Simulation summary

Task: estimate the PBEsol0 result for LuInO$_3$ in R-3.
Answer: calculated smallest direct gap 5.164 eV

Q: What does HSE06@PBE give for InGaAlP3 in Cm?
A: The calculated smallest direct gap is 2.410 eV.

Q: What does SevenNet-0 (machine-learned potential) give for AlInO$_3$ in R-3?
A: The bulk modulus is 175 GPa.

Q: What does LDA give for La2YAlO6 in R-3?
A: The formation energy is -3.76 eV per atom.